Calculated properties

At the DFT-r2SCAN level, the (3 1 0) face of RhY4Se3 (I-43m, #217) shows a work function φ of 3.44 eV. According to DFT-r2SCAN, the (01-18) face of SnAg2YTe4 (R-3m, #166) has a work function φ of 4.68 eV. According to DFT-r2SCAN, the (1 1 2) face of D022 Ga3Ta has a work function φ of 4.41 eV. At the r2SCAN+rVV10 level, the (0001) face of IrBa2 (P-3m1, #164) shows a work function φ of 2.11 eV. According to DFT-r2SCAN, the (100) surface of Mo2ZnSi2 (P4/mbm) has a work function φ of 4.53 eV. According to DFT-r2SCAN, the (1 1 0) face of PdFe3 (Fm-3m, #225) has a work function φ of 4.65 eV. At the DFT-r2SCAN level, the (0 0 1) face of Sn3NiCo2 (Cmmm, #65) shows a work function φ of 4.65 eV. At the DFT-r2SCAN level, the (1 0 3) face of Bi6Rh2Ni (Pnnm, #58) (NM calculation) shows a work function φ of 4.42 eV. At the DFT-r2SCAN level, the (1 0 0) face of BeNiTa (P4/nmm, #129) shows a work function φ of 4.56 eV. At the DFT-r2SCAN level, the (0 0 1) face of Pt4Co5Mn (C2, #5) shows a work function φ of 5.05 eV. At the DFT-r2SCAN level, the (001) surface of Ti3CN2 (I4/mmm) shows a work function φ of 2.88 eV. At the DFT-r2SCAN level, the (011) surface of CoNi (Pmma) shows a work function φ of 4.77 eV. At the DFT-r2SCAN level, the (210) surface of VNiSi (Pnma) shows a work function φ of 4.82 eV. According to DFT-r2SCAN, the (0 4 1) face of IrRu2W (Cmcm, #63) has a work function φ of 4.94 eV. According to DFT-r2SCAN, the (0 0 1) face of Ti8C2N5 (P41212, #92) has a work function φ of 3.12 eV. At the DFT-r2SCAN level, the (1 1 0) face of Ru2ScY (Fm-3m, #225) shows a work function φ of 3.85 eV. At the DFT-r2SCAN level, the (061) surface of LaRuSi2 (Cmcm) shows a work function φ of 3.76 eV. According to DFT-r2SCAN, the (010) surface of Ru2TaWO8 (Imm2) has a work function φ of 5.40 eV. According to DFT-r2SCAN, the (11-20) face of PtMg3 (P63/mmc, #194) has a work function φ of 3.91 eV. According to DFT-r2SCAN, the (2-1-16) face of Pt2Ho3 (R-3, #148) has a work function φ of 3.34 eV. At the DFT-r2SCAN level, the (1 0 1) face of NiMoB (Pnma, #62) (NM calculation) shows a work function φ of 4.92 eV. At the DFT-r2SCAN level, the (2 0 1) face of GaCuBa (P213, #198) shows a work function φ of 2.83 eV. At the DFT-r2SCAN level, the (0 0 1) face of Ga2Sr5Ge (I4/mcm, #140) shows a work function φ of 3.14 eV. At the DFT-r2SCAN level, the (0 1 0) face of orthorhombic RhSi shows a work function φ of 4.82 eV.